First-principles data

LAK on r2SCAN geometries predicts that an In atom (neighbours O at 2.16, 2.18, 2.18, 2.25, 2.26 and 2.31 Å; nearest metal Zn at 3.03 Å; 4.94 Å from the defect) at an O vacancy (charge +1; the missing O was bonded to 1 In and 3 Zn; nearest metals Zn at 1.9 Å, In at 1.9 Å, Zn at 2.3 Å, Zn at 2.5 Å and Zn at 3.5 Å) in amorphous In-Ga-Zn-O (In:Ga:Zn = 1:1:2) (remark: not checked against measurements; a learned potential made the glass; the isotropic part lacks core polarization; this form is never the stable one in HSE06) has an isotropic hyperfine constant A_iso of ¹¹⁵In of 27.5 MHz, a weakest principal hyperfine coupling to the indium-115 nucleus of 26.1 MHz, a principal hyperfine parameter Aii of ¹¹⁵In (second largest in magnitude) of 26.5 MHz and a principal value of A(¹¹⁵In) with the largest magnitude of 29.8 MHz.